PdNi2Ge4 (#166) by r2SCAN => unit-cell parameter a 3.809 Å, c 25.39 Å